We ran r2SCAN on HfTi3Si2C6 (P3m1) and found that its directional harmonic mean hole mass ⟨1/mh*⟩⁻¹ is 1.718 m₀.

We ran LDA on CaZn2O3 (P3m1) (remark: doubtful) and found that its directional harmonic mean hole mass ⟨1/mh*⟩⁻¹ is 1.167 m₀.